With r2SCAN+rVV10 with HSE06 band edges, we obtain for H vacancy in C20H44Li2N4 (space group P-1) (site 2i at 0.46 0.12 0.08) a number of unpaired electrons (q = 0) of 1 and a number of unpaired electrons (q = -1) of 0.00.
With r2SCAN with HSE06 band edges, we obtain for Mg$_{\mathrm{La}}$ in La$_{2}$Zr$_{2}$O$_{7}$ (space group C2/m, monoclinic) a number of unpaired electrons (q = +2) of 1, a number of unpaired electrons (q = +1) of 0.00, a number of unpaired electrons (q = 0) of 1 and a number of unpaired electrons (q = -1) of 0.00.
With r2SCAN with HSE06 band edges, we obtain for Co on Nb's site in AgNb3O8 (space group Ibam) (site 8j at 0.24 0.23 0) (remark: further charges may be stable) a number of unpaired electrons (q = 0) of 4, a number of unpaired electrons (q = -1) of 5, a number of unpaired electrons (q = -2) of 4 and a number of unpaired electrons (q = -3) of 3.
With r2SCAN with HSE06 band edges, we obtain for Pd$_{\mathrm{Bi}}$ in Bi$_{2}$PdZrO$_{6}$ (space group C2, monoclinic) a number of unpaired electrons (q = 0) of 1, a number of unpaired electrons (q = -1) of 0.00, a number of unpaired electrons (q = -2) of 1 and a number of unpaired electrons (q = -3) of 0.00.
With r2SCAN with HSE06 band edges, we obtain for Cl$_{\mathrm{F}}$ in rutile MgF$_{2}$ a number of unpaired electrons (q = +1) of 1 and a number of unpaired electrons (q = 0) of 0.00.
Calculations on titanium-site vanadium in Al$_{4}$TiO$_{8}$ (space group C2/m, monoclinic) with r2SCAN with HSE06 band edges yield a number of unpaired electrons (q = +1) of 0.00, a number of unpaired electrons (q = 0) of 1 and a number of unpaired electrons (q = -1) of 2.
Calculations on In$_{\mathrm{Sb}}$ in wurtzite InSb with r2SCAN+rVV10 with HSE06 band edges yield a number of unpaired electrons (q = 0) of 0.00, a number of unpaired electrons (q = -1) of 1 and a number of unpaired electrons (q = -2) of 0.00.
Calculations on V$_{\mathrm{Na}}$ in Na$_{5}$Nd$_{4}$Si$_{4}$O$_{16}$F (space group I$\bar{4}$, tetragonal) (2a (0, 0, 0)) with r2SCAN with HSE06 band edges (remark: further charges may be stable) yield a number of unpaired electrons (q = 0) of 1 and a number of unpaired electrons (q = -1) of 0.00.
Calculations on Na$_{\mathrm{Cd}}$ in Suzuki phase Na$_{6}$CdCl$_{8}$ with r2SCAN with HSE06 band edges (remark: further charges may be stable) yield a number of unpaired electrons (q = 0) of 1 and a number of unpaired electrons (q = -1) of 0.00.
Calculations on N$_{\mathrm{O}}$ in ScIn(BO$_{3}$)$_{2}$ (space group R$\bar{3}$, rhombohedral) with r2SCAN with HSE06 band edges (remark: further charges may be stable) yield a number of unpaired electrons (q = 0) of 1 and a number of unpaired electrons (q = -1) of 0.00.
With r2SCAN with HSE06 band edges, we obtain for Li on Sn's site in Li2CdSnS4 (space group Pmn21) a number of unpaired electrons (q = +3) of 0.00, a number of unpaired electrons (q = +1) of 0.00, a number of unpaired electrons (q = -1) of 0.00, a number of unpaired electrons (q = -2) of 1 and a number of unpaired electrons (q = -3) of 0.00.
With r2SCAN with HSE06 band edges, we obtain for Mo$_{\mathrm{Si}}$ in beta-SiC a number of unpaired electrons (q = +2) of 0.00, a number of unpaired electrons (q = +1) of 1 and a number of unpaired electrons (q = 0) of 2.
With r2SCAN with HSE06 band edges, we obtain for the Nb_W defect in YCuW2O8 (space group P-1, triclinic) (remark: further charges may be stable) a number of unpaired electrons (q = 0) of 1 and a number of unpaired electrons (q = -1) of 0.00.
With r2SCAN with HSE06 band edges, we obtain for C$_{\mathrm{O}}$ in K-phase YSiO$_{2}$N (space group C2/c, monoclinic) (8f site, fractional coordinates 0.16, 0.48, 0.7) (remark: By its imaginary polar vibration the perfect crystal would distort at 0 K, and these numbers are for the undistorted form) a number of unpaired electrons (q = -2) of 0.00.
With r2SCAN with HSE06 band edges, we obtain for V$_{\mathrm{W}}$ in scheelite-type BaWO$_{4}$ a number of unpaired electrons (q = +2) of 2, a number of unpaired electrons (q = +1) of 1, a number of unpaired electrons (q = 0) of 0.00, a number of unpaired electrons (q = -1) of 1, a number of unpaired electrons (q = -2) of 2 and a number of unpaired electrons (q = -3) of 1.
With r2SCAN with HSE06 band edges, we obtain for Si$_{\mathrm{V}}$ in sulvanite-type Cu$_{3}$VSe$_{4}$ (remark: further charges may be stable) a number of unpaired electrons (q = 0) of 1 and a number of unpaired electrons (q = -1) of 0.00.
Calculations on Ni$_{\mathrm{Al}}$ in Al$_{4}$B$_{6}$O$_{15}$ (space group R3, rhombohedral) (3a (0, 0, 0)) with r2SCAN with HSE06 band edges yield a number of unpaired electrons (q = +1) of 0.00, a number of unpaired electrons (q = 0) of 1, a number of unpaired electrons (q = -1) of 2 and a number of unpaired electrons (q = -2) of 1.
Calculations on N$_{\mathrm{O}}$ in CaS$_{3}$O$_{10}$ (space group P2$_{1}$/c, monoclinic) (4e site (0.18, 0.65, 0.35)) with r2SCAN with HSE06 band edges yield a number of unpaired electrons (q = +1) of 0.00, a number of unpaired electrons (q = 0) of 1 and a number of unpaired electrons (q = -1) of 0.00.
Calculations on Cu$_{\mathrm{Si}}$ in CuSi$_{2}$P$_{3}$ (space group Cc, monoclinic) (4a (0.01, 0.25, 0.5)) with r2SCAN with HSE06 band edges (remark: further charges may be stable) yield a number of unpaired electrons (q = -1) of 0.00, a number of unpaired electrons (q = -2) of 1 and a number of unpaired electrons (q = -3) of 0.00.
Calculations on La$_{\mathrm{Ba}}$ in BaSb$_{2}$B$_{2}$O$_{7}$ (space group R32, rhombohedral) with r2SCAN with HSE06 band edges (remark: further charges may be stable) yield a number of unpaired electrons (q = +1) of 0.00 and a number of unpaired electrons (q = 0) of 1.
With r2SCAN+rVV10 with HSE06 band edges, we obtain for Ni on Al's site in Al2SbAs (space group I-42d) a number of unpaired electrons (q = +1) of 0.00, a number of unpaired electrons (q = 0) of 3, a number of unpaired electrons (q = -1) of 2 and a number of unpaired electrons (q = -2) of 1.
Calculations on V$_{\mathrm{H}}$ in C$_{28}$H$_{22}$N$_{2}$O$_{18}$Sm$_{2}$ (space group P$\bar{1}$, triclinic) (Wyckoff position 2i (0.43, 0.39, 0.93)) with r2SCAN+rVV10 with HSE06 band edges yield a number of unpaired electrons (q = 0) of 1 and a number of unpaired electrons (q = -1) of 0.00.
With r2SCAN with HSE06 band edges, we obtain for Hf$_{\mathrm{As}}$ in HfAs$_{2}$O$_{7}$ (space group P2$_{1}$/c, monoclinic) (4e site (0.28, 0.69, 0.57)) a number of unpaired electrons (q = +2) of 1, a number of unpaired electrons (q = +1) of 0.00, a number of unpaired electrons (q = 0) of 1 and a number of unpaired electrons (q = -1) of 0.00.
Calculations on Al$_{\mathrm{Ti}}$ in Ba$_{4}$TiSb$_{4}$ (space group P4$_{2}$/nmc, tetragonal) with r2SCAN+rVV10 with HSE06 band edges (remark: further charges may be stable) yield a number of unpaired electrons (q = 0) of 1 and a number of unpaired electrons (q = -1) of 0.00.
With r2SCAN with HSE06 band edges, we obtain for Cl$_{\mathrm{O}}$ in Sr$_{3}$GeO$_{5}$ (space group P4/ncc, tetragonal) (Wyck. 4c, x/a = 0.25, y/b = 0.25, z/c = 0.21) a number of unpaired electrons (q = +1) of 0.00, a number of unpaired electrons (q = 0) of 1 and a number of unpaired electrons (q = -1) of 0.00.
With r2SCAN with HSE06 band edges, we obtain for S$_{\mathrm{P}}$ in BeP$_{2}$ (space group C2/c, monoclinic) (8f site, fractional coordinates 0.17, 0.06, 0.92) a number of unpaired electrons (q = +1) of 0.00 and a number of unpaired electrons (q = 0) of 1.
Calculations on S$_{\mathrm{O}}$ in C$_{6}$H$_{4}$CsNO$_{3}$ (space group P2$_{1}$/c, monoclinic) (4e site (0.3, 0.07, 0.97)) with r2SCAN+rVV10 with HSE06 band edges yield a number of unpaired electrons (q = +1) of 1 and a number of unpaired electrons (q = 0) of 0.00.
Calculations on Sn$_{\mathrm{Cu}}$ in Cu$_{2}$BeSnS$_{4}$ (space group I$\bar{4}$2m, tetragonal) with r2SCAN with HSE06 band edges (remark: further charges may be stable) yield a number of unpaired electrons (q = +3) of 0.00, a number of unpaired electrons (q = +2) of 1 and a number of unpaired electrons (q = +1) of 0.00.
Calculations on V$_{\mathrm{Cd}}$ in Cd$_{3}$BeTe$_{4}$ (space group I$\bar{4}$2m, tetragonal) (2a (0, 0, 0)) with r2SCAN+rVV10 with HSE06 band edges yield a number of unpaired electrons (q = -1) of 1 and a number of unpaired electrons (q = -2) of 0.00.
With r2SCAN with HSE06 band edges, we obtain for Si$_{\mathrm{Ta}}$ in Sr$_{3}$Ta$_{6}$Si$_{4}$O$_{26}$ (space group P$\bar{6}$2m, hexagonal) (remark: further charges may be stable) a number of unpaired electrons (q = 0) of 1 and a number of unpaired electrons (q = -1) of 0.00.
Calculations on V$_{\mathrm{La}}$ in La$_{2}$MgZnTe$_{5}$ (space group Cmc2$_{1}$, orthorhombic) (4a (0, 0.11, 0)) with r2SCAN+rVV10 with HSE06 band edges (remark: further charges may be stable) yield a number of unpaired electrons (q = +1) of 0.00, a number of unpaired electrons (q = -1) of 0.00, a number of unpaired electrons (q = -2) of 1 and a number of unpaired electrons (q = -3) of 0.00.
With r2SCAN+rVV10 with HSE06 band edges, we obtain for H$_{\mathrm{i}}$ in Nb$_{2}$SiTe$_{4}$ (space group P2$_{1}$/c, monoclinic) a number of unpaired electrons (q = +1) of 0.00 and a number of unpaired electrons (q = 0) of 1.